Calculated properties

According to r²SCAN+rVV10, NiMnTe₃ in Cm, no. 8 has a density ρ of 7.01 g/cm³, an energy relative to the most stable decomposition products of 96 meV atom⁻¹, a cohesion energy of 3.45 eV atom⁻¹ and an electronic DOS g(EF) of 0.49 per eV per atom.

At the r2SCAN meta-GGA level, Sc₅Ti₁₀N₁₈ in C2/m, no. 12 shows a formation enthalpy of -1.82 eV atom⁻¹.

At the r2SCAN meta-GGA level, FeAl in P21/m shows a density ρ of 5.41 g/cm³, an energy relative to the most stable decomposition products of 24 meV atom⁻¹, a cohesion energy of 4.35 eV atom⁻¹ and an electronic DOS g(EF) of 0.53 per eV per atom. In the lab, FeAl (Pm-3m) shows a density of 5.6 g/cm³.

According to r²SCAN+U, NaFe₂SbO₆ in Pbcm, no. 57 has a formation enthalpy of -1.72 eV atom⁻¹.

At the r2SCAN meta-GGA level, Zn₃(PO₄)₂ in P1̄, no. 2 shows a calculated E_gap of 3.85 eV.

At the r2SCAN meta-GGA level, Mg₃Ta₂N₄ in C2/m, no. 12 shows a formation enthalpy of -1.16 eV atom⁻¹.

At the r2SCAN meta-GGA level, GaSi₅ in Cmc2₁, no. 36 shows a calculated E_gap of 0.00 eV.

According to r²SCAN+rVV10, Cu₃P in Cmcm, no. 63 has a density ρ of 7.43 g/cm³, a cohesion energy of 4.00 eV atom⁻¹ and an electronic DOS g(EF) of 0.092 per eV per atom. Experimentally, Cu3P (P63cm) has a density of 7.15 g/cm³.

According to PET-MAD, harmonic, on a structure that the potential relaxed and DFT didn't, InAlSnO₅ in P2/m, no. 10 has a lowest zone-center optical phonon frequency (MLIP, imaginary shown as negative) of 44 cm⁻¹, a MLIP highest zone-center phonon frequency without the non-analytical correction of 857 cm⁻¹, a phonon ω_min over cell-doubling q (ML potential, < 0 if imaginary) of 23 cm⁻¹, a largest imaginary phonon frequency from a machine-learning potential (given as negative, 0 if none) of 0 cm⁻¹, a MLIP maximum phonon frequency of 859 cm⁻¹ and an average vibrational frequency calculated with a machine-learned force field of 398 cm⁻¹.

According to r2SCAN meta-GGA, Ti₄CN₃ in Pm3̄m, no. 221 has a mean atomic volume of 9.6 Å³ per atom.

At the r2SCAN meta-GGA level, HfTi₂C₂ in R3̄m, no. 166 shows a density ρ of 7.53 g/cm³, an energy relative to the most stable decomposition products of 71 meV atom⁻¹, a cohesion energy of 7.03 eV atom⁻¹ and an electronic DOS g(EF) of 0.55 per eV per atom.

At the r2SCAN meta-GGA level, MnCo₃ in P6₃/mmc, no. 194 shows a density ρ of 8.34 g/cm³, an energy relative to the most stable decomposition products of 208 meV atom⁻¹, a cohesion energy of 4.27 eV atom⁻¹ and an electronic DOS g(EF) of 0.87 per eV per atom.

According to r2SCAN meta-GGA, a (112)-oriented surface of ScTiTa₂B₈ in Pmmm, no. 47 has a work function φ of 4.40 eV.

At the r²SCAN+rVV10 level, CoTiW₂S₆ in Pbcm, no. 57 shows a largest site-resolved magnetic moment of 1.89 Bohr magnetons, a saturation magnetization of 0.00 T, an absolute DOS spin polarization at EF of 9 % and a FM stabilisation energy against the most favourable competing order of -75 meV per magnetic atom.

According to evGW0 from r²SCAN, LiSiBO₄ in Pc, no. 7 has a minimum direct band gap (evGW0) of 10.55 eV.

According to r²SCAN+U+rVV10, Co3Si4O10F2 in P-1 has a bulk modulus B0 of 75 GPa.

At the r²SCAN+rVV10 level, antifluorite Be₂C shows a density ρ of 2.46 g/cm³, an energy relative to the most stable decomposition products of -282 meV atom⁻¹ and a cohesion energy of 5.45 eV atom⁻¹. Experimentally, Be2C (Fm-3m) has a density of 2.44 g/cm³ (given as specific gravity) and a cohesive energy of 5.12 eV per atom (cubic, atomization energy from thermochemical data at 298 K).

At the r²SCAN with spin-orbit coupling in second variation level, WFe7C in I-4m2 shows a μ_orb of the most magnetic atom (r2SCAN) of 0.046 Bohr magnetons.

According to r2SCAN meta-GGA, Mo₇B₂ in P2₁/m, no. 11 has a density ρ of 9.56 g/cm³, an energy relative to the most stable decomposition products of 84 meV atom⁻¹, a cohesion energy of 5.90 eV atom⁻¹ and an electronic DOS g(EF) of 0.47 per eV per atom.

At the r2SCAN meta-GGA level, ZnInHfN₃ in R3m, no. 160 shows a formation enthalpy of -0.73 eV atom⁻¹.

According to r2SCAN meta-GGA, PdPtZn₂ in P4/mmm, no. 123 has a density ρ of 12.80 g/cm³, an energy relative to the most stable decomposition products of 9 meV atom⁻¹ and an electronic DOS g(EF) of 0.19 per eV per atom.

At the r2SCAN meta-GGA level, MgZnNiPtS4 in P42nm shows a calculated E_gap of 0.38 eV.

At the spin-polarised G0W0 from HSE06 (with PBEsol+U's spin-orbit coupling added) level, rhombohedral perovskite LaCuO₃ shows a splitting between majority- and minority-spin CBMs (HSE06-based G0W0, SOC included) of 0.00 eV, a HSE06+G0W0 band gap with spin-orbit coupling of 2.31 eV and an E(lowest empty d) − E_CBM (G₀W₀/HSE06 + SOC) of 0.00 eV.

According to r2SCAN meta-GGA, BaYCuO3 in Pnma has a mean atomic volume of 17.7 Å³ per atom.

According to r2SCAN meta-GGA, BaFeTe₃ in Cmcm, no. 63 has a largest site-resolved magnetic moment of 3.24 Bohr magnetons, a saturation magnetization of 0.00 T, an absolute DOS spin polarization at EF of 0.00 % and a FM stabilisation energy against the most favourable competing order of -130 meV per magnetic atom.

At the r2SCAN meta-GGA level, MoO in Pm3̄m, no. 221 shows a density ρ of 7.98 g/cm³, an energy relative to the most stable decomposition products of 189 meV atom⁻¹, a cohesion energy of 5.63 eV atom⁻¹ and an electronic DOS g(EF) of 0.79 per eV per atom.

At the r2SCAN meta-GGA level, GeTaO₄ in Cmcm, no. 63 shows a formation enthalpy of -2.44 eV atom⁻¹.

According to r²SCAN+DMFT at 600 K with a fixed double counting, paramagnetic, CoMnTa₂Te₄ in Pmn2₁, no. 31 (double counting: fixed, bands: r2scan, kelvin: 600) has a DMFT spectral gap in the paramagnetic state of 0.0 eV, a DMFT persistent local moment of 2.83 Bohr magnetons and a DMFT instantaneous local magnetic moment of 3.17 Bohr magnetons.

According to r2SCAN meta-GGA, GaGeSi₂N₅ in P2₁/c, no. 14 has a total magnetic moment per atom of 0.00 Bohr magnetons per atom.

According to r2SCAN meta-GGA, Bi₂CrMoO₆ in R3, no. 146 has a bulk modulus B0 of 125 GPa.

At the r2SCAN meta-GGA level, simple cubic Sn shows a formation enthalpy of 0.14 eV atom⁻¹. When Sn (grey, Fd-3m) is measured, the formation enthalpy is -2.09 kJ/mol, or -0.0217 eV/atom (298 K, relative to white Sn).

According to r2SCAN meta-GGA, FeCoAl₄ in P4/mmm, no. 123 (no spin) has a rigidity modulus of 104 GPa and a Young's modulus E of 257 GPa.